DFT results

| Formula | System | Functional | Remark | Result |
|---|---|---|---|---|
| GaN(0001), with three F for every four top Ga atoms | etch step *GaF2 + *N + HF(g) + HF(g) → *GaF2-F + *N-H + HF(g) (HF splitting its H-F bond over GaF2 and N, with a second HF as the proton's relay), in-plane supercell area: 1.05 nm2 | r²SCAN+rVV10 | not checked against measurements; the polar slab has an unscreened field | pre-reaction coadsorption energy of both molecules, negative when bound -2.60 eV |
| hydrogenated a-SiC containing 42 atom % H (Si₄₀C₄₄H₆₀ supercell) | reaction Si-H + HCl → Si-Cl + H2 of one molecule with one Si-H bond, one typical 1.48 Å bond, first coordination shell of the target Si: 1 × H at 1.48 Å and 3 × C at 1.92, 1.93, 2.03 Å, leaving H 1-fold coordinated by Si | r²SCAN+rVV10 | barely checked against measurements; the glass is a bond-switching model; probably about 0.2 eV too low, to judge by coupled cluster on molecules | E_TS (vs. free gas + empty glass) 1.75 eV; E_act with respect to the molecule's most favorable state next to the bond 1.51 eV |